Computed values

Q: What does r2SCAN+rVV10 with HSE06 band edges give for Fm-3m Ni(100) on R-3m NaTmS2(10-14) (remark: this method failed a lab check: a barrier's change between two metals on one substrate; 4f levels left out)?
A: The Schottky barrier height for electrons is 0.711 eV and the Schottky barrier height for holes is 2.46 eV.

Q: What does r2SCAN+rVV10 with HSE06 band edges give for YB4(100) [P4/mbm] on a MoS2(0001) [R3m] substrate (remark: this method failed a lab check: a barrier's change between two metals on one substrate)?
A: The Schottky barrier height for electrons is 0.559 eV and the Schottky barrier height for holes is 0.852 eV.

Q: What does r2SCAN+rVV10 with HSE06 band edges give for Fm-3m VH2(111) on 4H SiC(10-10) (remark: this method failed a lab check: a barrier's change between two metals on one substrate)?
A: The Schottky barrier height for electrons is 1.41 eV and the Schottky barrier height for holes is 1.73 eV.

Task: estimate the r2SCAN+rVV10 with HSE06 band edges result for TiAl3(101) [I4/mmm] on a NbO2(101) [I41/a] substrate (remark: this method failed a lab check: a barrier's change between two metals on one substrate).
Answer: Schottky barrier height for electrons 0.431 eV and Schottky barrier height for holes 1.09 eV

Q: What does r2SCAN+rVV10 with HSE06 band edges give for Sb(01-15) [R-3m] on an AlAs(110) [F-43m] substrate (remark: this method failed a lab check: a barrier's change between two metals on one substrate)?
A: The Schottky barrier height for electrons is 1.01 eV and the Schottky barrier height for holes is 0.969 eV.

Task: estimate the r2SCAN+rVV10 with HSE06 band edges result for Ir3Si(001) [I4/mcm] on a Ca3VN3(100) [Cmcm] substrate (remark: this method failed a lab check: a barrier's change between two metals on one substrate).
Answer: Schottky barrier height for electrons 1.37 eV and Schottky barrier height for holes 0.536 eV

Task: estimate the r2SCAN+rVV10 with HSE06 band edges result for Sn(100) [I41/amd] on a CsAu(110) [Pm-3m] substrate (remark: this method failed a lab check: a barrier's change between two metals on one substrate).
Answer: Schottky barrier height for electrons 0.233 eV and Schottky barrier height for holes 0.838 eV

Task: estimate the r2SCAN+rVV10 with HSE06 band edges result for the interface between Zn(0001) and B-type pentoxide-type Ta2O5(110).
Answer: Schottky barrier height for electrons 1.54 eV